DFT results

| Crystal | Case | Method | Remark | O 1s BE shift (initial state only) vs. mean O BE of the defect-free film [eV] | Initial-state ΔBE(O 1s) vs. the same atom without the defect [eV] |
|---|---|---|---|---|---|
| glassy InGaZnO4 | O atom (bonded to 1 In, 1 Ga and 1 Zn; 3.43 Å from the defect) at an O vacancy (charge 0; the missing O was bonded to 3 In; nearest metals In at 1.7 Å, In at 1.8 Å, In at 2.1 Å, Zn at 3.1 Å and In at 3.2 Å) | r²SCAN | not checked against measurements; a learned potential made the glass; with the core hole its sign may differ | -0.36 | 0.12 |